Calculated properties

Compound & Symmetry & System & Method & Largest persistent d-electron local moment in the paramagnet [μB] & Largest instantaneous d-shell magnetic moment [μB] \\
\hline
hafnium zirconium chromium nitride Hf$_{2}$ZrCr$_{2}$N$_{5}$ & R$\bar{3}$m, no. 166 & neutral Hf-on-Zr antisite defect (HfZr), 40 atoms per supercell & PBEsol+DMFT & 2.734 & 3.007 \\